Calculated properties

Q: What does r2SCAN+rVV10 give for CdS2O6F2 [P-3]?
A: The Bader volume averaged over Cd sites is 14.0 Å³, the Bader volume averaged over S sites is 3.7 Å³, the Bader volume averaged over O sites is 16.3 Å³ and the Bader volume averaged over F sites is 15.1 Å³.

Q: What does r2SCAN meta-GGA give for In4Sr5Zn [P4/mmm]?
A: The Bader volume averaged over Sr sites is 22.0 Å³, the Bader volume averaged over Zn sites is 38.4 Å³ and the Bader volume averaged over In sites is 44.6 Å³.

Q: What does r2SCAN meta-GGA give for GeIn2Mg [P4/mmm]?
A: The Bader volume averaged over Mg sites is 7.5 Å³, the Bader volume averaged over In sites is 26.5 Å³ and the Bader volume averaged over Ge sites is 28.6 Å³.

Q: What does r2SCAN meta-GGA give for F3K3O4Ti [Cmcm]?
A: The Bader volume averaged over K sites is 19.1 Å³, the Bader volume averaged over Ti sites is 6.7 Å³, the Bader volume averaged over O sites is 14.5 Å³ and the Bader volume averaged over F sites is 15.6 Å³.

Task: estimate the r2SCAN meta-GGA result for F6Fr3Zn [Fm-3m].
Answer: Bader volume averaged over Fr sites 38.0 Å³, Bader volume averaged over Zn sites 7.5 Å³ and Bader volume averaged over F sites 15.8 Å³

Task: estimate the r2SCAN meta-GGA result for Ga3Rh4Y2Zn [P-4m2].
Answer: Bader volume averaged over Y sites 15.7 Å³, Bader volume averaged over Rh sites 21.6 Å³, Bader volume averaged over Zn sites 14.3 Å³ and Bader volume averaged over Ga sites 14.8 Å³

Q: What does r2SCAN+rVV10 give for C2H5O5P [P212121]?
A: The Bader volume averaged over C sites is 7.8 Å³, the Bader volume averaged over H sites is 2.9 Å³, the Bader volume averaged over P sites is 3.4 Å³ and the Bader volume averaged over O sites is 16.1 Å³.

Q: What does r2SCAN+U give for Ag2Ni2O6Pt [C2/m]?
A: The Bader volume averaged over Ag sites is 17.3 Å³, the Bader volume averaged over Ni sites is 7.9 Å³, the Bader volume averaged over Pt sites is 12.5 Å³ and the Bader volume averaged over O sites is 11.3 Å³.

Q: What does r2SCAN meta-GGA give for L21 HfInRh2?
A: The Bader volume averaged over Rh sites is 19.2 Å³, the Bader volume averaged over Hf sites is 12.8 Å³ and the Bader volume averaged over In sites is 15.6 Å³.

Task: estimate the r2SCAN meta-GGA result for Na3CeSn2S6 [C2/m].
Answer: Bader volume averaged over Na sites 9.6 Å³, Bader volume averaged over Ce sites 18.9 Å³, Bader volume averaged over Sn sites 19.5 Å³ and Bader volume averaged over S sites 31.9 Å³

Task: estimate the r2SCAN meta-GGA result for InAl5 [C2/m].
Answer: Bader volume averaged over In sites 22.6 Å³ and Bader volume averaged over Al sites 16.7 Å³

Q: What does r2SCAN meta-GGA give for Cs2Ge2O7Zr [C2/c]?
A: The Bader volume averaged over Cs sites is 31.0 Å³, the Bader volume averaged over Zr sites is 10.2 Å³, the Bader volume averaged over Ge sites is 7.8 Å³ and the Bader volume averaged over O sites is 15.7 Å³.

Q: What does r2SCAN meta-GGA give for Rh5SnZn4 [P4/mmm]?
A: The Bader volume averaged over Rh sites is 16.5 Å³, the Bader volume averaged over Zn sites is 10.7 Å³ and the Bader volume averaged over Sn sites is 14.0 Å³.

Task: estimate the r2SCAN meta-GGA result for FeZnZr4 [P4/mcc].
Answer: Bader volume averaged over Zr sites 19.3 Å³, Bader volume averaged over Fe sites 19.8 Å³ and Bader volume averaged over Zn sites 20.7 Å³

Q: What does r2SCAN meta-GGA give for CaGeIrO6 [P-31c]?
A: The Bader volume averaged over Ca sites is 12.2 Å³, the Bader volume averaged over Ge sites is 6.1 Å³, the Bader volume averaged over Ir sites is 10.8 Å³ and the Bader volume averaged over O sites is 13.6 Å³.

Task: estimate the r2SCAN meta-GGA result for RhRu2Zr3 [P4/mmm].
Answer: Bader volume averaged over Zr sites 13.2 Å³, Bader volume averaged over Ru sites 21.7 Å³ and Bader volume averaged over Rh sites 21.5 Å³

Task: estimate the r2SCAN meta-GGA result for Fe3Ta2Se8 [Pbam].
Answer: Bader volume averaged over Fe sites 12.3 Å³, Bader volume averaged over Ta sites 13.2 Å³ and Bader volume averaged over Se sites 27.9 Å³

Task: estimate the r2SCAN meta-GGA result for Ag5In2 [C2/c].
Answer: Bader volume averaged over Ag sites 18.5 Å³ and Bader volume averaged over In sites 19.7 Å³

Q: What does r2SCAN+U give for O14P4V3 [P21/c]?
A: The Bader volume averaged over V sites is 8.8 Å³, the Bader volume averaged over P sites is 2.8 Å³ and the Bader volume averaged over O sites is 14.6 Å³.

Q: What does r2SCAN meta-GGA give for LaMg2Au4In [R-3m]?
A: The Bader volume averaged over La sites is 22.4 Å³, the Bader volume averaged over Mg sites is 6.5 Å³, the Bader volume averaged over Au sites is 29.4 Å³ and the Bader volume averaged over In sites is 18.4 Å³.

Task: estimate the r2SCAN+U result for Ca12Co7FeO24 [P2].
Answer: Bader volume averaged over Ca sites 11.1 Å³, Bader volume averaged over Co sites 7.8 Å³, Bader volume averaged over Fe sites 8.6 Å³ and Bader volume averaged over O sites 12.3 Å³

Task: estimate the r2SCAN+rVV10 result for Cs3I9Li2Sn [P-3m1].
Answer: Bader volume averaged over Cs sites 41.9 Å³, Bader volume averaged over Li sites 4.1 Å³, Bader volume averaged over Sn sites 17.9 Å³ and Bader volume averaged over I sites 51.6 Å³

Task: estimate the r2SCAN meta-GGA result for AsMgO5V [P212121].
Answer: Bader volume averaged over Mg sites 5.6 Å³, Bader volume averaged over V sites 8.2 Å³, Bader volume averaged over As sites 7.6 Å³ and Bader volume averaged over O sites 16.0 Å³

Task: estimate the r2SCAN meta-GGA result for La3NS3 [Pnma].
Answer: Bader volume averaged over La sites 21.3 Å³, Bader volume averaged over N sites 16.4 Å³ and Bader volume averaged over S sites 29.9 Å³